Calculated properties

InGa2Sn in Pmmn, 119Sn Mössbauer spectrum by r²SCAN => isomer shift against CaSnO3 or SnO2 (Sn) 2.51 mm/s, quadrupole splitting (Sn) -0.78 mm/s, field gradient Vzz (Sn) 9.16 ×10²¹ V/m², field gradient's asymmetry (Sn) 0.40
CsBH<sub>4</sub> in No. 137 by r²SCAN => hole mass (in the ab plane) 3.2 m_e, hole mass (along c) 5.2 m_e
Tl2Ba2CaCu2O8 in I4/mmm by HSE => mean electron effective mass 1.40 m_e
Pt<sub>2</sub>CoFe in No. 65 by r²SCAN => volume 13.7 Å³/atom